DFT results

Ti₂Ni₉Zn in #123, neutral nickel on the titanium site (Ni_Ti), 48-atom host supercell by GGA-PBEsol (remark: doubtful) → density of states within about 0.4 eV of the Fermi level 0.976 states/eV per atom, net spin moment of the cell 6.88 μB, largest spin moment on one atom 0.749 μB
CdHgZnTe3 in P3m1 by PET-OMAD-S (machine-learned potential) → formation energy -0.29 eV per atom
GaAl₃N₃As in #156 by HSE03+SOC → density of states within about 0.2 eV of the Fermi level 0.056 states/eV per atom
TiSiC₂ in #160 by r²SCAN → lattice constant a 3.185 Å, lattice constant c 31.98 Å
HfTi2SnS8 in P2/m, neutral Hf interstitial, 24-atom cell, from the pure elements by HSE06+D3(BJ) (remark: doubtful: it includes the strain energy of another functional's geometry) → formation energy -3.02 eV
Rb2NiAs2 in Cmcm by HSE → calculated widest gap near the Fermi level 1.566 eV, calculated gap between filled and empty levels 1.566 eV
HfZr₂Se₃Te₃, tellurium-site arsenic (As_Te) (site 3 of 3) in a sheet, on 1 of 9 sublattice sites by r²SCAN → substitution energy 0.91 eV
Cu2Al, (001) film, about 8 Å thick ({0001} on the underlying hexagonal axes) by TM → calculated band gap 0.00 eV
Sc₂NiGa in #123, neutral nickel on the gallium site (Ni_Ga), pure-element reservoirs, 32-atom supercell by LDA (remark: doubtful: it includes the strain energy of another functional's geometry) → formation energy 0.86 eV
RbKCd₂As₂ in #164, neutral rubidium vacancy (V_Rb), 24-atom host supercell by r²SCAN → mean outward shift of the defect site's first shell of neighbours -0.003 Å, largest shift of a host atom 0.111 Å
PBr5 in Pbcm, neutral Br vacancy (site 1 of 4), 48-atom cell, Br-rich by LDA (remark: doubtful: it includes the strain energy of another functional's geometry) → formation energy 2.09 eV
RbLi₂YCl₆ in #148 by DD-r2SCANH → calculated widest gap near the Fermi level 9.158 eV, calculated gap between filled and empty levels 9.158 eV
W2IrRh3Al2 in I4mm by PET-MAD-S 1.6 (machine-learned potential) → volume 14.0 Å³ per atom
anti-CdI2-type dititanium oxide, oxygen-site phosphorus (P_O), on 1 of 9 sublattice sites by r2SCAN+D3(BJ) → density of states within about 0.4 eV of the Fermi level 0.407 states/eV per atom
ZrTeS₄, sulfur-site antimony (Sb_S) (next to 2 Te and 1 Zr) in a sheet, on 1 of 48 sublattice sites by HSE12s (remark: doubtful: the cells may differ in a second way, such as a distortion that only some of them made, so their differences needn't come from the stated change) → ionization potential 6.51 eV
RbYIn₂I₆ in #146, neutral indium vacancy (V_In) (site 2 of 2), pure-element reservoirs, 30-atom supercell by PET-OMat-S (machine-learned potential) → formation energy 0.68 eV